First-principles data

Q: What does RPBE ΔSCF on r2SCAN+rVV10 geometries give for a Ta atom (bonded to 5 Cl, and to N and 2 Ta of the surface) of intact adsorbed TaCl5 on bare cubic TaN(100), distorted (coverage 0.65 per nm²) (remark: its lab check passed, but had no case like this; the thin slab distorts; the surface is metastable, as it has a lower form; the slab is probably too thin, so it may be 0.4 eV off; less sure for a transition metal in a compound)?
A: The core-level Ta 4f7/2 binding-energy shift (relative to the substrate's own line) is -0.30 eV.